First-principles data

CoCp(CO)2 adsorbed on α-quartz SiO2(0001) with 9.7 geminal silanols per nm², coverage 0.70 per nm², intact by rev-vdW-DF2//r2SCAN+rVV10 (remark: the same calculation in r2SCAN+rVV10 missed its lab check) => adsorbate binding energy Eb (more negative = stronger binding) -0.41 eV
isolated neutral Ca–Sb atom pair, lowest potential curve found, separated-atom asymptote set to zero by scalar-relativistic PBE0 (remark: not checked against measurements) => interaction energy at a separation of 0.6 Å 1026.0 eV, interaction energy at a separation of 0.7 Å 604.6 eV, interaction energy at a separation of 0.8 Å 378.6 eV, interaction energy at a separation of 0.9 Å 249.5 eV, interaction energy at a separation of 1 Å 170.1 eV, interaction energy at a separation of 1.1 Å 117.0 eV
amorphous mixed oxide of indium, gallium and zinc in the atomic proportions 1:1:2, Zn atom (bonded to 4 O; 3.88 Å from the defect) at an O vacancy holding one H (charge -1; as H on metal; the missing O was bonded to 1 Ga and 2 Zn; nearest metals Zn at 1.6 Å, Zn at 1.9 Å, Ga at 2.0 Å, Zn at 2.9 Å and Ga at 3.3 Å) by HSE06 on r2SCAN geometries (remark: such values missed their lab check; a learned potential made the glass; it may ionize in a larger cell; metals trap two of the electrons, and in HSE06 such forms are almost never as stable as charge +1) => C_Q(⁶⁷Zn) -13.5 MHz
[WO2(C6H5O7)(OH)]2− in water, octahedral, singlet, ligand bound by 1 alcohol O and 2 carboxyl O, protonated at carboxyl O; ligand, in any protonation state: citrate by B3LYP-D4/C-PCM with 12 explicit outer waters => mean bond length from W to the ligand's alcohol O 1.957 Å, ⟨r(W–O_carboxyl)⟩ 2.256 Å, mean bond length ⟨W–O_oxo⟩ 1.750 Å, mean W–O(hydroxo) distance 1.934 Å, number of hydrogen bonds accepted from the solute by outer-shell water molecules 0.00, nHB accepted from outer-shell waters 10